Computed values

| compound | space group | system | theory | result |
|---|---|---|---|---|
| Zr2VSe6 | R-3, rhombohedral | nanosheet, number of layers: 1 | HSE06+D3(BJ) | magnetic moment 0.11 μB/atom |
| Nb5Mo4 | I4/mmm, tetragonal | - | r2SCAN | volume 16.8 Å³/atom |
| ZrAu2 | - | (100) surface slab, thickness ~7 Å, Cu replacing the outermost Au atoms | PBEsol | work function 3.76 eV |
| MgZrRhIn(110) surface | F-43m, cubic | 9.3 Å thick film | PET-MAD-S 1.6 (machine-learned potential) | surface energy 1.17 J/m2 |